rhombohedral CoNiSi₄(11-20) slab in R-3m, 7.6 Å film by LDA -> average DOS within approximately ±0.2 eV of the Fermi level 0.454 states/eV per atom
orthorhombic WMoSi₄(010) slab in Cmmm, 15.8 Å film by WC -> average DOS within approximately ±0.2 eV of the Fermi level 0.329 states/eV per atom
rhombohedral NbVCO(11-20) slab in R3m, 9.1 Å film by PBEsol+U -> average DOS within approximately ±0.2 eV of the Fermi level 0.566 states/eV per atom
NiSi in Pmmn by WC -> average DOS within approximately ±0.2 eV of the Fermi level 0.290 states/eV per atom, mean magnitude of the group velocity on the Fermi surface 5.686 10⁵ m/s
breithauptite (NiSb) in P63/mmc, (10-10) surface, 6.9 Å film by r2SCAN -> average DOS within approximately ±0.2 eV of the Fermi level 0.888 states/eV per atom
NiAs-type PtSb in P63/mmc, (11-20) surface, 8.5 Å film by PBE -> average DOS within approximately ±0.2 eV of the Fermi level 0.436 states/eV per atom
monoclinic Ni₃Sn₄(001) slab in C2/m, 10.0 Å film by PBE -> average DOS within approximately ±0.2 eV of the Fermi level 0.582 states/eV per atom
orthorhombic Zr₂SiGe(010) slab in Pmn2₁, 14.0 Å film by r2SCAN -> average DOS within approximately ±0.2 eV of the Fermi level 0.449 states/eV per atom
trigonal HfSTe in P3m1, freestanding sheet, 4 layers by LDA (remark: doubtful: the differences between the cells may be largely numerical noise or rounding) -> average DOS within approximately ±0.2 eV of the Fermi level 0.236 states/eV per atom
Si-II(001) slab, 22.4 Å film by PBEsol -> average DOS within approximately ±0.2 eV of the Fermi level 0.375 states/eV per atom
rutile-type WO₂ by PBEsol -> average DOS within approximately ±0.2 eV of the Fermi level 0.297 states/eV per atom
orthorhombic Si₃C₂Ge(100) slab in Imm2, 4.8 Å film by PBE -> average DOS within approximately ±0.2 eV of the Fermi level 0.505 states/eV per atom
monoclinic Ba₂Ni₅Ge₄(100) slab in C2/m, 5.4 Å film by r2SCAN (remark: doubtful) -> average DOS within approximately ±0.2 eV of the Fermi level 0.689 states/eV per atom
NbSn2 in Fddd, (010) surface, 9.8 Å film by PBE -> average DOS within approximately ±0.2 eV of the Fermi level 0.654 states/eV per atom
hexagonal Ag₃As in P6₃/mmc by r2SCAN -> average DOS within approximately ±0.2 eV of the Fermi level 0.304 states/eV per atom
TiFe, film with its surfaces parallel to the (110) planes, about 8 Å thick, with Os for the outermost Fe by rev-vdW-DF2 -> average DOS within approximately ±0.2 eV of the Fermi level 0.826 states/eV per atom
monoclinic PdPb₂Sn₂(100) slab in P2/c, 12.0 Å film by PBEsol (remark: doubtful) -> average DOS within approximately ±0.2 eV of the Fermi level 0.464 states/eV per atom
hexagonal Pt₂Si₃(0001) slab in P6₃/mmc, 12.1 Å film by optB88-vdW -> average DOS within approximately ±0.2 eV of the Fermi level 0.306 states/eV per atom
rock-salt ZrN(110) slab, 11.4 Å film by PBEsol -> average DOS within approximately ±0.2 eV of the Fermi level 0.412 states/eV per atom
HfNiSi, film with its surfaces parallel to the (110) planes, about 10 Å thick (on the ordered crystal's own axes), with Sc for the outermost Hf by PBE -> average DOS within approximately ±0.2 eV of the Fermi level 0.567 states/eV per atom
NbSTe in R3m, sheet, 2 layers by rSCAN -> average DOS within approximately ±0.2 eV of the Fermi level 1.053 states/eV per atom
Ni2Ge in Pnma, (010) surface, 7.7 Å film by PBE -> average DOS within approximately ±0.2 eV of the Fermi level 0.660 states/eV per atom
hexagonal IrCu(11-20) slab in P-6m2, 5.3 Å film by PBEsol -> average DOS within approximately ±0.2 eV of the Fermi level 1.018 states/eV per atom
Mo3Al in Immm, (010) surface, 4.4 Å film by r2SCAN -> average DOS within approximately ±0.2 eV of the Fermi level 1.044 states/eV per atom
hexagonal HfMoN₂(11-20) slab in P-6m2, 8.9 Å film by PBEsol -> average DOS within approximately ±0.2 eV of the Fermi level 0.617 states/eV per atom
B33 ZrNi(110) slab, 9.3 Å film by r2SCAN -> average DOS within approximately ±0.2 eV of the Fermi level 0.731 states/eV per atom
trigonal SiAl₂(10-10) slab in P-3m1, 12.3 Å film by PBE -> average DOS within approximately ±0.2 eV of the Fermi level 0.474 states/eV per atom
KPtS6I in P312 by PBEsol (remark: doubtful: the average over energy may be far from the value at the Fermi level itself, and can even change the other way) -> average DOS within approximately ±0.2 eV of the Fermi level 0.801 states/eV per atom
orthorhombic TiMo in Cmmm by SCAN -> average DOS within approximately ±0.2 eV of the Fermi level 1.019 states/eV per atom, mean magnitude of the group velocity on the Fermi surface 5.056 10⁵ m/s
Ir2Co3 in Immm, (001) surface, 12.9 Å film by PBE -> average DOS within approximately ±0.2 eV of the Fermi level 1.465 states/eV per atom, spin polarisation near the Fermi level -27.87 %, maximum site-projected spin moment 1.722 μB
NiGe, film with its surfaces parallel to the (001) planes, about 9 Å thick by PBEsol (remark: doubtful) -> average DOS within approximately ±0.2 eV of the Fermi level 0.490 states/eV per atom
SrAl2Si2 in P-3m1 by WC -> average DOS within approximately ±0.2 eV of the Fermi level 0.143 states/eV per atom